With HSE06 on r2SCAN geometries, we obtain for a Ga atom (bonded to 4 O at 1.83 to 1.90 Å) in low-density amorphous InGaZnO₄ (4.75 g/cm³) (defect-free quenched configuration #4) (remark: such values missed their lab check; a learned potential made the glass) a quadrupole coupling C_Q of ⁷¹Ga of 20.1 MHz.